DFT results

| formula | system | functional | remark | energy of the final state relative to the neutral passivated site alone and a hole at the valence edge of Si0.75Ge0.25 [eV] |
|---|---|---|---|---|
| Si dangling bond backed by two Si and one Ge near the interface of the HfO2/SiO2 stack on Si0.75Ge0.25(001) strained to Si | 0.4 Å into the Si0.75Ge0.25 from interface 1, the upper (001) face of Si0.75Ge0.25 against SiO2, total charge +1, reaction: Si-H → bare Si + H in a nearby bond | HISS | one path at one site in one model; the products have a lower arrangement; the same calculation in HSE06 missed its lab check | 1.85 |
| SiO2 on Si0.75Ge0.25(001) with the in-plane lattice parameter of the Si0.75Ge0.25 fixed to that of Si | Si dangling bond (backed by two Si and one Ge, a centre of the Pb family) near the interface, 0.9 Å into the Si0.75Ge0.25 from interface 1, total charge +1, reaction: Si-H → bare Si + H in a nearby bond | HISS | one path at one site in one model; the products have a lower arrangement; the same calculation in HSE06 missed its lab check | 1.95 |